{"formula": "gaseous Ru(CO)(PH3)", "case": "name: carbonyl(phosphine)ruthenium", "xc": "G0W0@ωB97X-D3(BJ)//ωB97X-D3(BJ)", "remark": "not checked against measurements; a ground state's spin is unsure", "E_B of occupied level 13 (numbered from the HOMO, degenerate levels grouped) [eV]": 21.6, "E_B of occupied level 14 (numbered from the HOMO, degenerate levels grouped) [eV]": 33.6}
{"formula": "gaseous [CuI]2", "case": "name: copper monoiodide dimer", "xc": "G0W0@ωB97X-D3(BJ)//ωB97X-D3(BJ)", "remark": "not checked against measurements", "E_B of occupied level 13 (numbered from the HOMO, degenerate levels grouped) [eV]": 12.3, "E_B of occupied level 14 (numbered from the HOMO, degenerate levels grouped) [eV]": 20.8}
{"formula": "gaseous Fe(chd)(CO)3", "case": "name: tricarbonyl(1,3-cyclohexadiene)iron", "xc": "G0W0@ωB97X-D3(BJ)//ωB97X-D3(BJ)", "remark": "not checked against measurements", "E_B of occupied level 13 (numbered from the HOMO, degenerate levels grouped) [eV]": 15.0, "E_B of occupied level 14 (numbered from the HOMO, degenerate levels grouped) [eV]": 15.6, "E_B of occupied level 15 (numbered from the HOMO, degenerate levels grouped) [eV]": 15.8, "E_B of occupied level 16 (numbered from the HOMO, degenerate levels grouped) [eV]": 16.0, "E_B of occupied level 17 (numbered from the HOMO, degenerate levels grouped) [eV]": 16.3, "E_B of occupied level 18 (numbered from the HOMO, degenerate levels grouped) [eV]": 16.7}
{"formula": "gaseous SOF3", "case": "name: trifluorooxosulfur", "xc": "G0W0@ωB97X-D3(BJ)//ωB97X-D3(BJ)", "remark": "not checked against measurements", "E_B of occupied level 13 (numbered from the HOMO, degenerate levels grouped) [eV]": 20.9, "E_B of occupied level 14 (numbered from the HOMO, degenerate levels grouped) [eV]": 24.2, "E_B of occupied level 15 (numbered from the HOMO, degenerate levels grouped) [eV]": 24.8, "E_B of occupied level 16 (numbered from the HOMO, degenerate levels grouped) [eV]": 34.4, "E_B of occupied level 17 (numbered from the HOMO, degenerate levels grouped) [eV]": 38.2, "E_B of occupied level 18 (numbered from the HOMO, degenerate levels grouped) [eV]": 38.6}
{"formula": "gaseous MoO(acac)2", "case": "name: bis(acetylacetonato)oxomolybdenum", "xc": "G0W0@ωB97X-D3(BJ)//ωB97X-D3(BJ)", "remark": "not checked against measurements", "E_B of occupied level 13 (numbered from the HOMO, degenerate levels grouped) [eV]": 13.2, "E_B of occupied level 14 (numbered from the HOMO, degenerate levels grouped) [eV]": 13.4, "E_B of occupied level 15 (numbered from the HOMO, degenerate levels grouped) [eV]": 13.7, "E_B of occupied level 16 (numbered from the HOMO, degenerate levels grouped) [eV]": 13.8, "E_B of occupied level 17 (numbered from the HOMO, degenerate levels grouped) [eV]": 14.3, "E_B of occupied level 18 (numbered from the HOMO, degenerate levels grouped) [eV]": 14.4}
{"formula": "gaseous Hf(NMe2)2(OH)", "case": "name: bis(dimethylamido)(hydroxo)hafnium", "xc": "G0W0@ωB97X-D3(BJ)//ωB97X-D3(BJ)", "remark": "not checked against measurements", "E_B of occupied level 13 (numbered from the HOMO, degenerate levels grouped) [eV]": 15.4, "E_B of occupied level 14 (numbered from the HOMO, degenerate levels grouped) [eV]": 15.8, "E_B of occupied level 15 (numbered from the HOMO, degenerate levels grouped) [eV]": 16.5, "E_B of occupied level 16 (numbered from the HOMO, degenerate levels grouped) [eV]": 19.8, "E_B of occupied level 17 (numbered from the HOMO, degenerate levels grouped) [eV]": 22.7, "E_B of occupied level 18 (numbered from the HOMO, degenerate levels grouped) [eV]": 27.0}
{"formula": "gaseous ReI3", "case": "name: rhenium triiodide", "xc": "G0W0@ωB97X-D3(BJ)//ωB97X-D3(BJ)", "remark": "not checked against measurements", "E_B of occupied level 13 (numbered from the HOMO, degenerate levels grouped) [eV]": 11.2, "E_B of occupied level 14 (numbered from the HOMO, degenerate levels grouped) [eV]": 11.6, "E_B of occupied level 15 (numbered from the HOMO, degenerate levels grouped) [eV]": 11.6, "E_B of occupied level 16 (numbered from the HOMO, degenerate levels grouped) [eV]": 11.9, "E_B of occupied level 17 (numbered from the HOMO, degenerate levels grouped) [eV]": 12.2, "E_B of occupied level 18 (numbered from the HOMO, degenerate levels grouped) [eV]": 12.4}
{"formula": "gaseous ZrCl3(OSiMe3)", "case": "name: trichloro(trimethylsiloxo)zirconium", "xc": "G0W0@ωB97X-D3(BJ)//ωB97X-D3(BJ)", "remark": "not checked against measurements", "E_B of occupied level 13 (numbered from the HOMO, degenerate levels grouped) [eV]": 17.0, "E_B of occupied level 14 (numbered from the HOMO, degenerate levels grouped) [eV]": 22.5, "E_B of occupied level 15 (numbered from the HOMO, degenerate levels grouped) [eV]": 23.4, "E_B of occupied level 16 (numbered from the HOMO, degenerate levels grouped) [eV]": 24.4, "E_B of occupied level 17 (numbered from the HOMO, degenerate levels grouped) [eV]": 29.6, "E_B of occupied level 18 (numbered from the HOMO, degenerate levels grouped) [eV]": 38.5}
{"formula": "gaseous OsCl3", "case": "name: osmium trichloride", "xc": "G0W0@ωB97X-D3(BJ)//ωB97X-D3(BJ)", "remark": "not checked against measurements", "E_B of occupied level 13 (numbered from the HOMO, degenerate levels grouped) [eV]": 13.8, "E_B of occupied level 14 (numbered from the HOMO, degenerate levels grouped) [eV]": 13.8, "E_B of occupied level 15 (numbered from the HOMO, degenerate levels grouped) [eV]": 13.8, "E_B of occupied level 16 (numbered from the HOMO, degenerate levels grouped) [eV]": 14.7, "E_B of occupied level 17 (numbered from the HOMO, degenerate levels grouped) [eV]": 15.0, "E_B of occupied level 18 (numbered from the HOMO, degenerate levels grouped) [eV]": 15.0}
{"formula": "gaseous Si(NEt2)(OMe)3", "case": "name: (diethylamino)trimethoxysilane", "xc": "G0W0@ωB97X-D3(BJ)//ωB97X-D3(BJ)", "E_B of occupied level 13 (numbered from the HOMO, degenerate levels grouped) [eV]": 14.6, "E_B of occupied level 14 (numbered from the HOMO, degenerate levels grouped) [eV]": 14.9, "E_B of occupied level 15 (numbered from the HOMO, degenerate levels grouped) [eV]": 15.3, "E_B of occupied level 16 (numbered from the HOMO, degenerate levels grouped) [eV]": 15.5, "E_B of occupied level 17 (numbered from the HOMO, degenerate levels grouped) [eV]": 16.0, "E_B of occupied level 18 (numbered from the HOMO, degenerate levels grouped) [eV]": 16.4}
{"formula": "gaseous SiCl3(dmp)", "case": "name: trichloro(3-dimethylaminopropyl)silane", "xc": "G0W0@ωB97X-D3(BJ)//ωB97X-D3(BJ)", "E_B of occupied level 13 (numbered from the HOMO, degenerate levels grouped) [eV]": 15.4, "E_B of occupied level 14 (numbered from the HOMO, degenerate levels grouped) [eV]": 15.8, "E_B of occupied level 15 (numbered from the HOMO, degenerate levels grouped) [eV]": 16.6, "E_B of occupied level 16 (numbered from the HOMO, degenerate levels grouped) [eV]": 16.6, "E_B of occupied level 17 (numbered from the HOMO, degenerate levels grouped) [eV]": 17.2, "E_B of occupied level 18 (numbered from the HOMO, degenerate levels grouped) [eV]": 19.3}
{"formula": "gaseous RhCl(OH)", "case": "name: chloro(hydroxo)rhodium", "xc": "G0W0@ωB97X-D3(BJ)//ωB97X-D3(BJ)", "remark": "not checked against measurements", "E_B of occupied level 13 (numbered from the HOMO, degenerate levels grouped) [eV]": 14.6, "E_B of occupied level 14 (numbered from the HOMO, degenerate levels grouped) [eV]": 17.2, "E_B of occupied level 15 (numbered from the HOMO, degenerate levels grouped) [eV]": 17.8, "E_B of occupied level 16 (numbered from the HOMO, degenerate levels grouped) [eV]": 24.4, "E_B of occupied level 17 (numbered from the HOMO, degenerate levels grouped) [eV]": 30.3, "E_B of occupied level 18 (numbered from the HOMO, degenerate levels grouped) [eV]": 31.1}
{"formula": "gaseous Mo(CO)5(NMe3)", "case": "name: pentacarbonyl(trimethylamine)molybdenum", "xc": "G0W0@ωB97X-D3(BJ)//ωB97X-D3(BJ)", "remark": "not checked against measurements", "E_B of occupied level 13 (numbered from the HOMO, degenerate levels grouped) [eV]": 16.9, "E_B of occupied level 14 (numbered from the HOMO, degenerate levels grouped) [eV]": 17.3, "E_B of occupied level 15 (numbered from the HOMO, degenerate levels grouped) [eV]": 17.7, "E_B of occupied level 16 (numbered from the HOMO, degenerate levels grouped) [eV]": 18.4, "E_B of occupied level 17 (numbered from the HOMO, degenerate levels grouped) [eV]": 18.8, "E_B of occupied level 18 (numbered from the HOMO, degenerate levels grouped) [eV]": 20.8}
{"formula": "gaseous GeCl2(OEt)", "case": "name: dichloro(ethoxo)germanium", "xc": "G0W0@ωB97X-D3(BJ)//ωB97X-D3(BJ)", "remark": "not checked against measurements", "E_B of occupied level 13 (numbered from the HOMO, degenerate levels grouped) [eV]": 14.1, "E_B of occupied level 14 (numbered from the HOMO, degenerate levels grouped) [eV]": 14.1, "E_B of occupied level 15 (numbered from the HOMO, degenerate levels grouped) [eV]": 15.0, "E_B of occupied level 16 (numbered from the HOMO, degenerate levels grouped) [eV]": 16.0, "E_B of occupied level 17 (numbered from the HOMO, degenerate levels grouped) [eV]": 16.6, "E_B of occupied level 18 (numbered from the HOMO, degenerate levels grouped) [eV]": 17.7}
{"formula": "gaseous PdH(hfac)", "case": "name: (hexafluoroacetylacetonato)hydridopalladium", "xc": "G0W0@ωB97X-D3(BJ)//ωB97X-D3(BJ)", "remark": "not checked against measurements", "E_B of occupied level 13 (numbered from the HOMO, degenerate levels grouped) [eV]": 16.0, "E_B of occupied level 14 (numbered from the HOMO, degenerate levels grouped) [eV]": 16.6, "E_B of occupied level 15 (numbered from the HOMO, degenerate levels grouped) [eV]": 17.0, "E_B of occupied level 16 (numbered from the HOMO, degenerate levels grouped) [eV]": 17.1, "E_B of occupied level 17 (numbered from the HOMO, degenerate levels grouped) [eV]": 17.5, "E_B of occupied level 18 (numbered from the HOMO, degenerate levels grouped) [eV]": 18.5}
{"formula": "gaseous NEt2", "case": "name: diethylaminyl radical", "xc": "G0W0@ωB97X-D3(BJ)//ωB97X-D3(BJ)", "remark": "not checked against measurements", "E_B of occupied level 13 (numbered from the HOMO, degenerate levels grouped) [eV]": 19.0, "E_B of occupied level 14 (numbered from the HOMO, degenerate levels grouped) [eV]": 19.4, "E_B of occupied level 15 (numbered from the HOMO, degenerate levels grouped) [eV]": 20.4, "E_B of occupied level 16 (numbered from the HOMO, degenerate levels grouped) [eV]": 22.9, "E_B of occupied level 17 (numbered from the HOMO, degenerate levels grouped) [eV]": 24.6, "E_B of occupied level 18 (numbered from the HOMO, degenerate levels grouped) [eV]": 27.5}
{"formula": "gaseous PdMe2(PMe3)", "case": "name: dimethyl(trimethylphosphine)palladium", "xc": "G0W0@ωB97X-D3(BJ)//ωB97X-D3(BJ)", "remark": "not checked against measurements", "E_B of occupied level 13 (numbered from the HOMO, degenerate levels grouped) [eV]": 15.7, "E_B of occupied level 14 (numbered from the HOMO, degenerate levels grouped) [eV]": 18.2, "E_B of occupied level 15 (numbered from the HOMO, degenerate levels grouped) [eV]": 20.3, "E_B of occupied level 16 (numbered from the HOMO, degenerate levels grouped) [eV]": 21.2, "E_B of occupied level 17 (numbered from the HOMO, degenerate levels grouped) [eV]": 22.8, "E_B of occupied level 18 (numbered from the HOMO, degenerate levels grouped) [eV]": 24.7}
{"formula": "gaseous Mn(CO)5", "case": "name: pentacarbonylmanganese", "xc": "G0W0@ωB97X-D3(BJ)//ωB97X-D3(BJ)", "remark": "not checked against measurements", "E_B of occupied level 13 (numbered from the HOMO, degenerate levels grouped) [eV]": 19.0, "E_B of occupied level 14 (numbered from the HOMO, degenerate levels grouped) [eV]": 19.2, "E_B of occupied level 15 (numbered from the HOMO, degenerate levels grouped) [eV]": 19.9, "E_B of occupied level 16 (numbered from the HOMO, degenerate levels grouped) [eV]": 35.0}
{"formula": "gaseous CoCl2(NCMe)", "case": "name: (acetonitrile)dichlorocobalt", "xc": "G0W0@ωB97X-D3(BJ)//ωB97X-D3(BJ)", "remark": "not checked against measurements", "E_B of occupied level 13 (numbered from the HOMO, degenerate levels grouped) [eV]": 14.0, "E_B of occupied level 14 (numbered from the HOMO, degenerate levels grouped) [eV]": 14.1, "E_B of occupied level 15 (numbered from the HOMO, degenerate levels grouped) [eV]": 14.3, "E_B of occupied level 16 (numbered from the HOMO, degenerate levels grouped) [eV]": 14.4, "E_B of occupied level 17 (numbered from the HOMO, degenerate levels grouped) [eV]": 14.4, "E_B of occupied level 18 (numbered from the HOMO, degenerate levels grouped) [eV]": 14.6}
{"formula": "gaseous WO2I", "case": "name: iododioxotungsten", "xc": "G0W0@ωB97X-D3(BJ)//ωB97X-D3(BJ)", "remark": "not checked against measurements", "E_B of occupied level 13 (numbered from the HOMO, degenerate levels grouped) [eV]": 28.7}
{"formula": "gaseous HfCp(NH2)", "case": "name: amido(cyclopentadienyl)hafnium", "xc": "G0W0@ωB97X-D3(BJ)//ωB97X-D3(BJ)", "remark": "not checked against measurements; spin-contaminated", "E_B of occupied level 13 (numbered from the HOMO, degenerate levels grouped) [eV]": 25.3, "E_B of occupied level 14 (numbered from the HOMO, degenerate levels grouped) [eV]": 27.1}
{"formula": "gaseous iBu", "case": "name: isobutyl radical", "xc": "G0W0@ωB97X-D3(BJ)//ωB97X-D3(BJ)", "remark": "not checked against measurements", "E_B of occupied level 13 (numbered from the HOMO, degenerate levels grouped) [eV]": 22.3, "E_B of occupied level 14 (numbered from the HOMO, degenerate levels grouped) [eV]": 25.5}
{"formula": "gaseous CrO2H(OiPr)", "case": "name: hydrido(isopropoxo)dioxochromium", "xc": "G0W0@ωB97X-D3(BJ)//ωB97X-D3(BJ)", "remark": "not checked against measurements", "E_B of occupied level 13 (numbered from the HOMO, degenerate levels grouped) [eV]": 15.6, "E_B of occupied level 14 (numbered from the HOMO, degenerate levels grouped) [eV]": 16.4, "E_B of occupied level 15 (numbered from the HOMO, degenerate levels grouped) [eV]": 17.1, "E_B of occupied level 16 (numbered from the HOMO, degenerate levels grouped) [eV]": 20.2, "E_B of occupied level 17 (numbered from the HOMO, degenerate levels grouped) [eV]": 23.2, "E_B of occupied level 18 (numbered from the HOMO, degenerate levels grouped) [eV]": 25.2}
{"formula": "gaseous RuF3", "case": "name: ruthenium trifluoride", "xc": "G0W0@ωB97X-D3(BJ)//ωB97X-D3(BJ)", "remark": "not checked against measurements", "E_B of occupied level 13 (numbered from the HOMO, degenerate levels grouped) [eV]": 17.2, "E_B of occupied level 14 (numbered from the HOMO, degenerate levels grouped) [eV]": 17.3, "E_B of occupied level 15 (numbered from the HOMO, degenerate levels grouped) [eV]": 17.8, "E_B of occupied level 16 (numbered from the HOMO, degenerate levels grouped) [eV]": 35.5, "E_B of occupied level 17 (numbered from the HOMO, degenerate levels grouped) [eV]": 36.3}